Simulation summary

According to r2SCAN on HSE06 geometries, the $\mathrm{Sc_{Hf}}$–$\mathrm{La_{Hf}}$ pair in monoclinic HfO$_{2}$ (charge -1, spin 1/2, about C1 symmetry, nucleus: Hf with 7 O at 2.02 to 2.30 Å, 3.82 Å from the atom with the most spin) (remark: this charge is never the stable one; the isotropic part lacks core polarization) has an isotropic ¹⁷⁷Hf hyperfine coupling a of -1.16 MHz and an axial ¹⁷⁷Hf hyperfine coupling b (A∥ = a + 2b) of 2.07 MHz.